First-principles data

a symmetry test for piezoelectricity run on barium zinc oxide Ba3Zn7O10 (Pmmm, #47) finished: largest harvesting figure e31,f²/ε = 0.0 GPa, hydrostatic piezoelectric coefficient = 0.0 pC/N, largest piezoelectric shear coefficient = 0.0 pC/N, largest coupling of a shear thickness vibration = 0.0 %